At the r2SCAN+D3(BJ)-ATM level, a neutral O monovacancy (V_O) (site 3 of 3) in α-BiSeO3Cl (24-atom cell, from the pure elements) shows a defect formation energy of 2.5 eV.
At the LDA level, a neutral In interstitial in Ag9In2Ga (space group P4/mmm) (24-atom cell, from the pure elements) (remark: doubtful: it includes the strain energy of another functional's geometry) shows a defect formation energy of 2.3 eV.
At the r²SCAN level, neutral antisite As on the Al sublattice (As_Al) (site 5 of 5) in ordered AlAs0.6Sb0.4 (space group R3m) (40-atom cell, from the pure elements) shows a defect formation energy of 2.2 eV.
At the BEEF-vdW level, neutral antisite In on the Sn sublattice (In_Sn) in Sr2PdIn2Sn4 intermetallic (space group I4/mmm) (36-atom cell, from the pure elements) (remark: doubtful: it includes the strain energy of another functional's geometry) shows a defect formation energy of -0.1 eV.
At the MS-PBEl level, neutral antisite Ir on the Cu sublattice (Ir_Cu) in IrNiCu2Al4 intermetallic (space group Cmm2) (32-atom cell, from the pure elements) (remark: doubtful: it includes the strain energy of another functional's geometry) shows a defect formation energy of -1.3 eV.
At the PBEsol level, a neutral Sb monovacancy (V_Sb) (site 1 of 4) in InAlAsSb (space group Cm) (32-atom cell, from the pure elements) shows a defect formation energy of 2.5 eV.
At the SevenNet-l3i5 (machine-learned potential) level, neutral antisite S on the Te sublattice (S_Te) (next to 3 W) in WVS3Te (space group P3m1) (36-atom cell, from the pure elements) (remark: doubtful: it includes the strain energy of another functional's geometry) shows a defect formation energy of -1.4 eV.
According to PBEsol, neutral antisite Ge on the Si sublattice (Ge_Si) (site 2 of 2) in SnSi3C2Ge2 (space group Fmm2) (32-atom cell, from the pure elements) has a defect formation energy of 0.6 eV.
At the LDA level, a neutral Rh interstitial in Ba5Rh2Au (space group Fmmm) (32-atom cell, from the pure elements) (remark: doubtful: it includes the strain energy of another functional's geometry) shows a defect formation energy of 0.5 eV.
At the PBEsol level, neutral antisite Ti on the Hf sublattice (Ti_Hf) (site 2 of 2) in ordered Hf0.75Ti0.25N (space group P4/mmm) (32-atom cell, from the pure elements) shows a defect formation energy of 0.1 eV.
According to PBEsol, a neutral Se-on-Te antisite (site 2 of 2) in Sn4SeTe3 (space group Cmmm) (32-atom cell, from the pure elements) has a defect formation energy of -0.3 eV.
At the LDA level, a neutral S vacancy (site 2 of 2) in Zn4S3Te (space group P-4m2) (32-atom cell, from the pure elements) (remark: doubtful: it includes the strain energy of another functional's geometry) shows a defect formation energy of 4.2 eV.
At the r2SCAN+D4 level, neutral antisite Al on the As sublattice (Al_As) (site 3 of 5) in ordered In0.4Al0.6As (space group Cm) (30-atom cell, from the pure elements) (remark: doubtful: it includes the strain energy of another functional's geometry) shows a defect formation energy of 3.8 eV.
At the MACE-MPA-0 (machine-learned potential) level, a neutral Pb vacancy (site 1 of 2) in SrPb3S4 (space group Cmmm) (32-atom cell, from the pure elements) shows a defect formation energy of 1.8 eV.
At the PBEsol level, neutral antisite Te on the Cd sublattice (Te_Cd) in Cd2HgSTe2 (space group I-4m2) (30-atom cell, from the pure elements) shows a defect formation energy of 2.3 eV.
At the PBEsol+D3 level, neutral antisite Cd on the Hg sublattice (Cd_Hg) in ordered Cd0.75Hg0.25Te (space group Pmm2) (32-atom cell, from the pure elements) shows a defect formation energy of -0.4 eV.
According to LDA, a neutral Hg monovacancy (V_Hg) (site 4 of 5) in CdHg5Te6 (cadmium mercury telluride) (space group P3m1) (36-atom cell, from the pure elements) (remark: doubtful: it includes the strain energy of another functional's geometry) has a defect formation energy of 1.9 eV.
At the LDA level, a neutral B interstitial (B_i) in SnBiSe (tin bismuth selenide) (space group P3m1) (24-atom cell, from the pure elements) shows a defect formation energy of 2.7 eV.
At the WC level, a neutral As monovacancy (V_As) in GaAsS3Se (space group P1) (36-atom cell, from the pure elements) (remark: doubtful: it includes the strain energy of another functional's geometry) shows a defect formation energy of 1.5 eV.
According to PBEsol, a neutral Ga vacancy (site 1 of 3) in In2Ga3P3As2 (space group R3m) (40-atom cell, from the pure elements) (remark: doubtful) has a defect formation energy of 2.7 eV.
At the r2SCAN+D3(BJ)-ATM level, a neutral native S interstitial (S_i) in In3GaSe2S2 (space group Cm) (24-atom cell, from the pure elements) (remark: doubtful: it includes the strain energy of another functional's geometry) shows a defect formation energy of 1.1 eV.
At the optPBE-vdW level, a neutral Bi monovacancy (V_Bi) (site 1 of 2) in Y4GeBi2Te (space group P2/m) (32-atom cell, from the pure elements) (remark: doubtful: it includes the strain energy of another functional's geometry) shows a defect formation energy of 2.6 eV.
According to PBEsol, neutral antisite Ca on the Pb sublattice (Ca_Pb) in CaPbHf2O6 (calcium lead hafnium oxide) (space group Imm2) (40-atom cell, from the pure elements) has a defect formation energy of -4.2 eV.
According to PET-OMat-S (machine-learned potential), a neutral B interstitial (B_i) in Sr3NiAg intermetallic (space group P-1) (30-atom cell, from the pure elements) has a defect formation energy of 0.1 eV.
At the LDA level, a neutral Ta-on-Hf antisite in HfTaC2 (space group R-3m) (28-atom cell, from the pure elements) (remark: doubtful: it includes the strain energy of another functional's geometry) shows a defect formation energy of 1.0 eV.
At the PBEsol level, a neutral native As interstitial (As_i) in Ag3AsO4 (silver orthoarsenate) (space group P-1) (32-atom cell, from the pure elements) shows a defect formation energy of 1.5 eV.
According to PBEsol, a neutral He interstitial in Sc4ZrO (space group P-1) (36-atom cell, from the pure elements) has a defect formation energy of 2.0 eV.
At the optB88-vdW level, a neutral native Te interstitial (Te_i) in AgAlSiTe4 (space group I-4) (35-atom cell, from the pure elements) (remark: doubtful: it includes the strain energy of another functional's geometry) shows a defect formation energy of 2.4 eV.
According to MACE-MPA-0 (machine-learned potential), a neutral native Mo interstitial (Mo_i) in Ta2Mo4C3 (tantalum molybdenum carbide) (space group C2/m) (27-atom cell, from the pure elements) has a defect formation energy of 6.8 eV.
At the PBEsol level, a neutral S vacancy in a sheet of HfZrS2Te2 (36-atom cell, from the pure elements) shows a defect formation energy of 3.0 eV.
According to r2SCAN+D3(BJ)-ATM, neutral antisite As on the Zn sublattice (As_Zn) in FrZnAs (francium zinc arsenide) (space group P6_3/mmc) (24-atom cell, from the pure elements) has a defect formation energy of 1.1 eV.
According to BLYP, a neutral native C interstitial (C_i) in Ti2Nb3CN4 (space group P-6m2) (40-atom cell, from the pure elements) (remark: doubtful: it includes the strain energy of another functional's geometry) has a defect formation energy of 0.0 eV.